According to LDA, Ag2Pt3Zn [P4/mmm] has a lowest optical phonon at the zone centre (negative if imaginary) of 56.49 cm⁻¹.

According to PET-OMAD-S (machine-learned potential), Pb3CdS2Se2 [R3m] (uniaxial [11-20] strain of -1.5%) has a lowest optical phonon at the zone centre (negative if imaginary) of 39.30 cm⁻¹.

At the optB88-vdW level, tantalum phosphide [I41md] (uniaxial [001] strain of -3.6%) shows a lowest optical phonon at the zone centre (negative if imaginary) of 139.5 cm⁻¹.

According to GGA-PBEsol, MgSiSe3 [R-3] has a lowest optical phonon at the zone centre (negative if imaginary) of 100.3 cm⁻¹.